1. Si3As4 (P-43m), electrons: r2SCAN + SOC (remark: The undoped crystal's own electrons and holes change the coefficient by 10 μV/K or more up to 10¹⁸ per cm³ at 600 K and up to 10¹⁹ at 900 K, and the second set's often at heavier doping and lower temperature too. Those values hang on the gap, and on giving electrons and holes the same relaxation time. r2SCAN usually makes a gap too narrow. HSE06 gives these bands a gap of 0.92 eV) S at carrier concentration 1e+18 cm⁻³ and T = 300 K -452 μV/K, S at carrier concentration 1e+19 cm⁻³ and T = 300 K -260 μV/K, S at carrier concentration 1e+20 cm⁻³ and T = 300 K -104 μV/K, S at carrier concentration 1e+21 cm⁻³ and T = 300 K -26 μV/K